DFT results

When one N2 molecule in a-HfAl₂O₅ is calculated with PBE0-D3(BJ) on r2SCAN+rVV10 geometries (remark: not checked against measurements; a learned potential made the glass; for the intact gas, which may also react with the glass; in some cells the gas is partly an ion, which semilocal DFT favours, or one of the path's saddles is unconfirmed, so the barrier may be too low, or a lower path may be missing, or the gas reacts beyond the saddle), the activation energy for permeation, from the gas phase to the top of the easiest path through the glass (median of 5 cells) is 4.86 eV.
When one triplet O2 molecule in amorphous Nb2O5 (at one cell's bottleneck, in a ring of 5 Nb and 5 O atoms, centred 2.16 Å from the nearest atom of the undisturbed glass, closest contact O to O 2.47 Å) is calculated with r2SCAN+rVV10 (remark: not checked against measurements; a learned potential made the glass; the search can miss sites where the gas takes an electron or reacts), the energy barrier for permeation from the gas phase to the highest saddle point on the most favourable path through the glass is 1.29 eV, the diffusion barrier (highest point on the lowest-barrier path through the glass, relative to the lowest-energy site) is 1.45 eV and the ZPVE contribution to the permeation energy barrier is 0.06 eV.
When one He atom in a-La₂Si₂O₇ (at one cell's bottleneck, in a ring of 3 La, 1 Si and 4 O atoms, centred 1.87 Å from the nearest atom of the undisturbed glass, closest contact He to O 2.09 Å) is calculated with r2SCAN on r2SCAN+rVV10 geometries (remark: not checked against measurements; a learned potential made the glass), the energy barrier for permeation from the gas phase to the highest saddle point on the most favourable path through the glass is 1.16 eV and the diffusion barrier (highest point on the lowest-barrier path through the glass, relative to the lowest-energy site) is 1.11 eV.
We ran rev-vdW-DF2 on r2SCAN+rVV10 geometries on one Cl2 molecule in amorphous TiSi2O6 (at one cell's bottleneck, in a ring of 4 Ti, 5 Si and 9 O atoms, centred 2.2 Å from the nearest atom of the undisturbed glass, closest contact Cl to O 2.61 Å) (remark: not checked against measurements; a learned potential made the glass; bonds of the glass change; for the intact gas, which may also react with the glass; counted from a lower form of the glass; a lower path may be missing) and found that its energy barrier for permeation from the gas phase to the highest saddle point on the most favourable path through the glass is 2.23 eV and its diffusion barrier (highest point on the lowest-barrier path through the glass, relative to the lowest-energy site) is 2.12 eV.
When one Xe atom in a-SiBCN (8 at.% H, Si₂₈B₂₄N₅₄C₈H₁₀ supercell) (at one cell's bottleneck, in a ring of 8 Si, 3 B and 11 N atoms, centred 1.71 Å from the nearest atom of the undisturbed glass, closest contact Xe to H 2.51 Å) is calculated with r2SCAN on r2SCAN+rVV10 geometries (remark: not checked against measurements; the glass is a bond-switching model), the energy barrier for permeation from the gas phase to the highest saddle point on the most favourable path through the glass is 3.76 eV.
We ran r2SCAN on r2SCAN+rVV10 geometries on one Ar atom in a-SnO₂ (at one cell's bottleneck, in a ring of 5 Sn and 5 O atoms, centred 1.59 Å from the nearest atom of the undisturbed glass, closest contact Ar to O 2.43 Å) (remark: not checked against measurements; a learned potential made the glass; bonds of the glass change; a lower path may be missing) and found that its energy barrier for permeation from the gas phase to the highest saddle point on the most favourable path through the glass is 5.43 eV and its diffusion barrier (highest point on the lowest-barrier path through the glass, relative to the lowest-energy site) is 3.25 eV.
When one N2 molecule in a-As₂Se₃ (at one cell's bottleneck, centred 2.17 Å from the nearest atom of the undisturbed glass, closest contact N to As 2.96 Å) is calculated with PBE0-D3(BJ) on r2SCAN+rVV10 geometries (remark: not checked against measurements; a learned potential made the glass; one of the path's saddles is unconfirmed, so the barrier may be too low; a lower path may be missing; the top is approximate, as no saddle converged), the energy barrier for permeation from the gas phase to the highest saddle point on the most favourable path through the glass is 0.87 eV and the diffusion barrier (highest point on the lowest-barrier path through the glass, relative to the lowest-energy site) is 0.98 eV.
When one H2O molecule in a-CaMgSi₂O₆ (at one cell's bottleneck, centred 1.93 Å from the nearest atom of the undisturbed glass, closest contact H to O 1.53 Å) is calculated with r2SCAN on r2SCAN+rVV10 geometries (remark: not checked against measurements; a learned potential made the glass; bonds of the glass change; for the intact gas, which may also react with the glass; a lower path may be missing), the energy barrier for permeation from the gas phase to the highest saddle point on the most favourable path through the glass is 0.45 eV and the diffusion barrier (highest point on the lowest-barrier path through the glass, relative to the lowest-energy site) is 1.55 eV.
When one triplet O2 molecule in amorphous ZrSiO4 is calculated with rev-vdW-DF2 on r2SCAN+rVV10 geometries (remark: not checked against measurements; a learned potential made the glass; the search can miss sites where the gas takes an electron or reacts; in some cells a lower path may be missing), the activation energy for permeation, from the gas phase to the top of the easiest path through the glass (median of 5 cells) is 2.09 eV and the energy barrier for diffusion along the easiest path through the glass (highest point minus lowest-energy site, median of 5 supercells) is 1.81 eV.
We ran PBE0-D3(BJ) on r2SCAN+rVV10 geometries on one Ar atom in a-GeO₂ (at one cell's bottleneck, in a ring of 11 Ge and 11 O atoms, centred 1.79 Å from the nearest atom of the undisturbed glass, closest contact Ar to O 2.65 Å) (remark: not checked against measurements; a learned potential made the glass) and found that its energy barrier for permeation from the gas phase to the highest saddle point on the most favourable path through the glass is 1.66 eV and its diffusion barrier (highest point on the lowest-barrier path through the glass, relative to the lowest-energy site) is 1.80 eV.
When one N2 molecule in amorphous SiOₓ with x = 1.5 (modelled as Si44O66) (at one cell's bottleneck, in a ring of 10 Si and 9 O atoms, centred 2.48 Å from the nearest atom of the undisturbed glass, closest contact N to O 2.71 Å) is calculated with rev-vdW-DF2 on r2SCAN+rVV10 geometries (remark: not checked against measurements; the glass is a bond-switching model), the energy barrier for permeation from the gas phase to the highest saddle point on the most favourable path through the glass is 0.24 eV and the diffusion barrier (highest point on the lowest-barrier path through the glass, relative to the lowest-energy site) is 0.49 eV.
When one triplet O2 molecule in a-Sc₂O₃ (at one cell's bottleneck, in a ring of 4 Sc and 4 O atoms, centred 1.84 Å from the nearest atom of the undisturbed glass, closest contact O to O 2.08 Å) is calculated with PBE0-D3(BJ) on r2SCAN+rVV10 geometries (remark: not checked against measurements; a learned potential made the glass; bonds of the glass change; the search can miss sites where the gas takes an electron or reacts; for the intact gas, which may also react with the glass; the gas is partly an ion, which semilocal DFT favours; some of the gas's spin passes to the glass; a lower path may be missing), the energy barrier for permeation from the gas phase to the highest saddle point on the most favourable path through the glass is 4.80 eV and the diffusion barrier (highest point on the lowest-barrier path through the glass, relative to the lowest-energy site) is 2.76 eV.
We ran rev-vdW-DF2 on r2SCAN+rVV10 geometries on one Ne atom in amorphous Y2Si2O7 (at one cell's bottleneck, in a ring of 3 Y, 2 Si and 5 O atoms, centred 1.42 Å from the nearest atom of the undisturbed glass, closest contact Ne to O 2.32 Å) (remark: not checked against measurements; a learned potential made the glass; bonds of the glass change) and found that its energy barrier for permeation from the gas phase to the highest saddle point on the most favourable path through the glass is 1.58 eV and its diffusion barrier (highest point on the lowest-barrier path through the glass, relative to the lowest-energy site) is 1.44 eV.
We ran PBE0-D3(BJ) on r2SCAN+rVV10 geometries on one Ne atom in a-MgAl₂O₄ (at one cell's bottleneck, in a ring of 2 Al, 2 Mg and 4 O atoms, centred 1.2 Å from the nearest atom of the undisturbed glass, closest contact Ne to Mg 1.93 Å) (remark: not checked against measurements; a learned potential made the glass; bonds of the glass change) and found that its energy barrier for permeation from the gas phase to the highest saddle point on the most favourable path through the glass is 2.55 eV and its diffusion barrier (highest point on the lowest-barrier path through the glass, relative to the lowest-energy site) is 2.12 eV.
When one N2 molecule in a-MgSiO₃ (at one cell's bottleneck, in a ring of 2 Mg, 4 Si and 6 O atoms, centred 1.88 Å from the nearest atom of the undisturbed glass, closest contact N to O 2.25 Å) is calculated with r2SCAN+rVV10 (remark: not checked against measurements; a learned potential made the glass; a lower path may be missing), the energy barrier for permeation from the gas phase to the highest saddle point on the most favourable path through the glass is 2.99 eV, the diffusion barrier (highest point on the lowest-barrier path through the glass, relative to the lowest-energy site) is 2.59 eV and the ZPVE contribution to the permeation energy barrier is 0.08 eV.
We ran rev-vdW-DF2 on r2SCAN+rVV10 geometries on one Ar atom in amorphous LaAlO3 (at one cell's bottleneck, in a ring of 1 Al, 3 La and 4 O atoms, centred 1.14 Å from the nearest atom of the undisturbed glass, closest contact Ar to O 2.52 Å) (remark: not checked against measurements; a learned potential made the glass; bonds of the glass change) and found that its energy barrier for permeation from the gas phase to the highest saddle point on the most favourable path through the glass is 3.77 eV and its diffusion barrier (highest point on the lowest-barrier path through the glass, relative to the lowest-energy site) is 2.54 eV.